Simulation summary

Compound; Space group; System; Method; Remark; Result
Mg3SiGe; Pmc21; -; DFT-HSE06; -; DOS near EF (about ±0.4 eV) 0.219 states/eV per atom
Mn₉Fe₃Co₂Ge₂; Pm, no. 6; -; DFT-PBEsol; doubtful; magnetic moment per atom 1.22 μB/atom
Ho₂SbO₂ (100) surface; I4/mmm, no. 139; film thickness 3.8 Å; DFT-PBEsol; -; calculated band gap Eg 0.00 eV
KRhSe₂ (101̄0) surface; P3̄m1, no. 164; film thickness 13.2 Å; HISS+SOC; -; E_vac − E_VBM 4.64 eV
Fe₃Co₂ (110) surface; P4/mmm, no. 123; film thickness 4.0 Å; DFT-PBEsol; doubtful; DOS spin polarization near EF -46.65 %
TaB2; I41/amd; -; PET-MAD-S 1.6 (machine-learned potential); -; lowest zone-center optical phonon frequency (negative if imaginary) 146.8 cm^-1
HfZrAg (110) surface; P4/mmm, no. 123; film thickness 9.0 Å; MS-B86bl; doubtful: it includes the strain energy of another functional's geometry; surface energy γ 1.85 J/m2
Nb₄CrN₅; I4/m, no. 87; -; DFT-PBEsol; -; volume 10.2 Å³ per atom
Sr₂PdAl; R3m, no. 160; -; PET-OMat-S (machine-learned potential); -; incompressibility 37 GPa
LaNiAl₄Ge₂; R3̄m, no. 166; neutral Ge-site vacancy, cell size N_atoms = 32; DFT-r2SCAN; -; "mean radial shift ⟨Δr⟩ of the defect's first neighbours (negative if inward) 0.001 angstrom; maximum displacement of a host atom from its unrelaxed position 0.069 angstrom"
SmScSi (001) surface; I4/mmm, no. 139; film thickness 7.8 Å; DFT-r2SCAN; -; vacuum work function 2.09 eV
Mg4Sb2N; I4/mmm; -; vdW-DF3-opt2; -; DOS near EF (about ±0.4 eV) 0.393 states/eV per atom
Ga5Al3As8; P1; neutral As-on-Ga antisite (site 1 of 5), 32-atom cell; DFT-r2SCAN; -; "mean radial shift ⟨Δr⟩ of the defect's first neighbours (negative if inward) 0.126 angstrom; maximum displacement of a host atom from its unrelaxed position 0.149 angstrom"
SrGaSi; P6̄m2, no. 187; -; HSE12s; -; "DOS near EF (about ±0.2 eV) 0.322 states/eV per atom; mean Fermi velocity ⟨vF⟩ 6.911 10⁵ m/s"
Ga₄Se₃S; Pmc2₁, no. 26; freestanding sheet, 1-layer slab; r2SCAN+D3(BJ); doubtful; E_vac − E_VBM 6.18 eV
Hf₂TaSe₆; -; neutral Se-site vacancy (next to 3 Hf) in a sheet, 27-atom supercell, referenced to the pure elements; vdW-DF-cx; doubtful: it includes the strain energy of another functional's geometry; E_form 3.22 eV
Cu₃PS₄; Pmn2₁, no. 31; Mn dopant on a Cu site (site 1 of 2), 1-in-12 replacement; mBEEF; doubtful: it includes the strain energy of another functional's geometry; energy of substitution 0.17 eV
YRhZn; P31m, no. 157; neutral Y antisite on the Zn site, cell size N_atoms = 27; DFT-HSE06; -; DOS near EF (about ±0.4 eV) 0.448 states/eV per atom
InGaSSe2; R3m; -; vdW-DF2; -; "second-order elastic constant C44 5.88 GPa; Poisson's ratio from the Hill-averaged bulk and shear moduli 0.296"
TiMo₂Si₂C₅; R3m, no. 160; Ta dopant on a Ti site, 1-in-4 replacement; vdW-DF-cx; doubtful: it includes the strain energy of another functional's geometry; energy of substitution 0.41 eV
SmCoSb2; P4/nmm; -; DFT-PBEsol; -; volume 22.4 Å³ per atom
Mg₂ZnBN₃; P6₃/mmc, no. 194; -; MACE-MPA-0 (machine-learned potential); -; formation energy per atom -0.76 eV/atom
SrCa4Au2; -; (001) film, about 8 Å thick (on the ordered crystal's own axes); DFT-PBEsol; -; vacuum work function 2.60 eV
In6AsSb5; P4mm; neutral In vacancy (next to 2 In and 4 Sb), 24-atom cell; HISS; -; DOS near EF (about ±0.4 eV) 0.310 states/eV per atom
Th2NSbO; -; (100) film, about 10 Å thick; DFT-r2SCAN; -; vacuum work function 2.89 eV
Ba5Sr2; R-3m; (11-20) surface, 6.8 Å film; DFT-r2SCAN; -; "average nearest-neighbor distance 4.125 angstrom; height difference between the highest and lowest nuclei in the film 3.559 angstrom; shortest interatomic distance 3.996 angstrom"
In2Al5P4Sb3; Cm; neutral P-on-Sb antisite (next to 3 Al and 1 In), 70-atom cell, from the pure elements; PET-OMat-S (machine-learned potential); -; E_form -0.78 eV
Ti₄C (101̄1) surface; R3̄m, no. 166; film thickness 5.1 Å; DFT-r2SCAN; -; "average nearest-neighbor distance 2.307 angstrom; height difference between the highest and lowest nuclei in the film 3.781 angstrom; shortest interatomic distance 2.054 angstrom"
SnSi2Ge3; Pmm2; neutral Ge-on-Sn antisite (site 1 of 2), 24-atom cell; HSEsol; -; "calculated largest energy gap near the Fermi level 0.488 eV; calculated energy separation between the highest filled and lowest empty states 0.488 eV"
SrIn4Ga3; P4/mmm; neutral In-on-Ga antisite (8-fold site), 32-atom cell; BEEF-vdW; -; DOS near EF (about ±0.4 eV) 0.352 states/eV per atom
Ta₂Nb (100) surface; I4/mmm, no. 139; film thickness 8.2 Å; r2SCAN+SOC; -; DOS near EF (about ±0.2 eV) 0.854 states/eV per atom
Ta₂MnRu (110) surface; P4/mmm, no. 123; film thickness 6.5 Å; DFT-r2SCAN; doubtful; vacuum work function 4.60 eV